DFT results

Task: estimate the r2SCAN+rVV10 result for the band of the Si-O stretch of OH bonded to Si (mixed with the motion of the slab's own bonds; bend of OH bonded to Si; the lower in wavenumber of 2 such; one mode per cell) at the reacting site before the step Zn-O-H* + Hf(NMe2)4 → Zn-O-Hf(NMe2)3* + HNMe2 (earlier: ZnMe2 binds at O-H and loses Me as CH4, then H2O replaces the grafted group's Me with OH, releasing CH4) on α-cristobalite SiO2(101) with 4.9 single silanols per nm² (1.6 nm² cell) (remark: such values missed their lab check in r2SCAN+rVV10).
Answer: harmonic vibrational frequency 909 cm-1 and harmonic wavenumber after deuteration (H → D) 924 cm-1